{"compound": "Ni4CuAl3", "space_group": "P4/mmm", "method": "DFT-r2SCAN", "volume-specific absorption cross-section σ_abs/V of a small sphere in H₂O (400–700 nm) [μm²/μm³]": 25, "volume-specific absorption cross-section σ_abs/V of a small sphere in H₂O (700–1350 nm) [μm²/μm³]": 5.7}
{"compound": "orthorhombic La4AgSn8 intermetallic", "space_group": "Pmm2", "method": "DFT-r2SCAN", "d_NN(Ag–Sn) [Å]": 2.67, "nearest-neighbour Sn–Sn distance [Å]": 2.88, "d_NN(La–Sn) [Å]": 3.30}
{"compound": "Nb2Co3Pt4", "space_group": "C2/m", "method": "DFT-r2SCAN", "d ln M/d ln V": 0.70, "inverse volume compressibility [GPa]": 230}
{"compound": "tetragonal GePtSi2Sr", "space_group": "I4mm", "method": "DFT-r2SCAN", "imaginary dielectric function ε_2 (interband only) at 3 eV": 17, "imaginary dielectric function ε_2 (interband only) at 5 eV": 8.2}
{"compound": "tetragonal Mn3Rh intermetallic", "space_group": "I4/mmm", "method": "DFT-r2SCAN", "real part of the relative permittivity at 633 nm": 3.2, "dielectric loss factor ε″ at 633 nm wavelength": 30}
{"compound": "La5AsTe5", "space_group": "C2/m", "method": "r2SCAN+rVV10", "d_NN(La–As) [Å]": 3.06, "d_NN(La–Te) [Å]": 3.15}
{"compound": "tetragonal SrCuIn5 intermetallic", "space_group": "P4/mmm", "method": "DFT-r2SCAN", "width of the hyperbolic frequency range [eV]": 0.00, "average interband contribution to Im(ε) in the 800–2500 nm range": 50}
{"compound": "Mn3OF8", "space_group": "Cc", "method": "r2SCAN+U", "density of states effective mass for electrons [m0]": 3.6, "conduction band effective density of states N_c at 300 K [cm⁻³]": 1.7e+20, "E(next same-spin CB) − E(lowest CB) [eV]": 0.00, "energy offset to the CBM of the other spin channel [eV]": 1.83, "effective mass (holes) [m0]": 5.7, "density of states effective mass of holes [m0]": 4.5}